{"compound": "Ta3Ni", "space_group": "Pm-3n", "system": "fixed Ta3Pd cell", "method": "DFT (PBEsol)", "remark": "without LO-TO splitting", "maximum zone-center phonon frequency (no LO-TO splitting) [1/cm]": 253}